{"formula": "Nb2GaC MAX phase", "sg": "P63/mmc", "case": "-1.5% biaxial strain in the (0001) plane", "xc": "mBEEF", "density of states within about 0.2 eV of the Fermi level [states/eV per atom]": 0.403, "energy relative to the unstrained cell [meV/atom]": 5.520, "mean in-plane stress, positive in tension [GPa]": -4.206}
{"formula": "SrRu2S4O2", "sg": "C2", "case": "biaxial ε_∥ = -1%, (001) plane", "xc": "r2SCAN+SOC", "density of states within about 0.2 eV of the Fermi level [states/eV per atom]": 0.506, "energy relative to the unstrained cell [meV/atom]": 1.994, "mean in-plane stress, positive in tension [GPa]": -1.681}
{"formula": "RhNiP", "sg": "F-43m", "xc": "HSE", "density of states within about 0.2 eV of the Fermi level [states/eV per atom]": 0.343, "mean Fermi velocity [10⁵ m/s]": 6.291}
{"formula": "Tl2VF6", "sg": "Fm-3m", "case": "uniaxial [111] strain of +0.8%", "xc": "optB88-vdW", "remark": "doubtful: the average over energy may be far from the value at the Fermi level itself, and can even change the other way", "density of states within about 0.2 eV of the Fermi level [states/eV per atom]": 0.874}
{"formula": "Rh2Sb", "sg": "Fm-3m", "xc": "r2SCAN+D3(BJ)-ATM", "density of states within about 0.2 eV of the Fermi level [states/eV per atom]": 0.395, "mean Fermi velocity [10⁵ m/s]": 7.485}
{"formula": "MgNiSb", "sg": "F-43m", "case": "on the lattice of InNiSb", "xc": "LDA", "density of states within about 0.2 eV of the Fermi level [states/eV per atom]": 0.512, "mean Fermi velocity [10⁵ m/s]": 6.466, "largest spin moment on one atom [μB]": 0.000}
{"formula": "ScSi2", "sg": "Cmcm", "xc": "OFR2", "density of states within about 0.2 eV of the Fermi level [states/eV per atom]": 0.381}
{"formula": "NiAgCu2", "sg": "I-4m2", "xc": "GGA-PBEsol", "density of states within about 0.2 eV of the Fermi level [states/eV per atom]": 0.480, "mean Fermi velocity [10⁵ m/s]": 5.734, "shear modulus (Hill average) [GPa]": 50.07, "Young's modulus (Hill average) [GPa]": 136.4, "elastic constant C11 [GPa]": 197.6, "elastic constant C12 [GPa]": 149.2}